Calculated properties

Task: estimate the r²SCAN+rVV10 result for rhombohedral Ca2 Cl1 Sb1 (R-3m).
Answer: lowest optical phonon frequency ω_opt(Γ) 65 1/cm and highest zone-centre phonon wavenumber with the longitudinal-optical (LO) correction 235 1/cm

Q: What does r²SCAN+rVV10 give for cubic Be1 Cd3 Te4 (P-43m)?
A: The lowest optical phonon frequency ω_opt(Γ) is 36 1/cm, the highest zone-centre phonon wavenumber with the longitudinal-optical (LO) correction is 405 1/cm and the polar coupling factor 1/ε(∞) − 1/ε(0) is 0.0372.